DFT results

r2SCAN+rVV10 predicts that a free-standing (10-10) film of 10 cation layers cut from α (corundum, R-3c) Ga2O3 (indexed on a 5.0 × 5.0 × 13.4 Å cell, with 7 H2O taken up on each face per 67 Å² cell) (remark: not checked against measurements; some molecules are loosely bound and turn easily; sensitive to the arrangement of H) has an average cation Bader charge in cation layer 7 (counted from the surface with the higher vacuum level) of 1.98 e, an average cation Bader charge in cation layer 8 (counted from the surface with the higher vacuum level) of 1.97 e, an average cation Bader charge in cation layer 9 (counted from the surface with the higher vacuum level) of 1.98 e and an average cation Bader charge in cation layer 10 (counted from the surface with the higher vacuum level) of 1.98 e.
r2SCAN+rVV10 gives a freestanding (011)-oriented Hf₀.₅Zr₀.₅O₂ thin film 8 cation layers thick, cut from the ferroelectric orthorhombic Pca2_1 phase (polarization along the c axis, alternating Hf/Zr layers, bare surfaces) (remark: not checked against measurements; it may have no barrier to the lower form; only metastable) an average net cation charge from Bader analysis in cation layer 7, counted from the face with positive bound charge of 2.64 e and an average net cation charge from Bader analysis in cation layer 8, counted from the face with positive bound charge of 2.61 e.